formula; space group; theory; mean atomic volume [Å3/atom]
orthorhombic LaRu2AlO6; Pmn2_1; MACE-MPA-0 (machine-learned potential); 11.2